nickel monoaluminide(11-20) surface (R-3m), d_slab = 8.1 Å | PET-OMat-S (machine-learned potential) | surface energy: 1.62 J m⁻²
Ta2VC3 (Immm), (010) surface, 10.9 Å film | r2SCAN | surface energy: 1.57 J m⁻²
Al1 B1 N2(010) surface (Pmc2_1), d_slab = 5.0 Å | PET-OMAD-S+D3(BJ) (machine-learned potential) | surface energy: 3.12 J m⁻²
YB4 (P4/mbm), (100) surface, 14.0 Å film | LDA | surface energy: 2.91 J m⁻²